Co3Si3Ge (space group Cm) | SevenNet-0 (machine-learned potential) | shear modulus (Hill average): 45.08 GPa | Young's modulus (Hill average): 123.3 GPa | highest zone-centre vibration of the computed cell: 371.8 cm⁻¹ | Poisson's ratio (Hill average): 0.367 | longitudinal speed of sound in a polycrystal: 5.950 km/s | transverse speed of sound in a polycrystal: 2.725 km/s
Sc5As3Se3 (space group Pmm2, orthorhombic) | r2SCAN (remark: doubtful) | hole mass (harmonic mean over directions): 1.741 m_e
Sr3Rh2Cu (space group R-3c), neutral Rh interstitial, 24-atom cell, from the pure elements | r2SCAN | defect formation energy: 0.90 eV
NbV4Pt5 (space group P4/mmm), (101) surface, 10.7 Å film | HISS | work function: 4.47 eV
K2CN2 (space group C2/m) | r2SCAN+D3(BJ) | energy of formation: -0.66 eV/atom
zinc orthotitanate (Zn2TiO4) (space group P4322, tetragonal), point defect Sn_Zn (6-fold site), 1 in 8 | PBEsol (remark: doubtful) | substitution energy: 1.91 eV
Hf2RuZn (space group P4/mmm, tetragonal), (110)-oriented surface, 13.6 Å film | HSEsol | calculated band gap: 0.00 eV
Y3BiC6N12 (space group R3, rhombohedral) | MACE-MPA-0 (machine-learned potential) | shear modulus (Hill average): 22.98 GPa | Young's modulus (Hill average): 63.15 GPa | highest zone-centre vibration of the computed cell: 2268 cm⁻¹ | energy of mixing from Y2C3N6 and Bi2C3N6 in the R-3c structure: -5.997 meV/atom | Poisson's ratio (Hill average): 0.374 | longitudinal speed of sound in a polycrystal: 5.928 km/s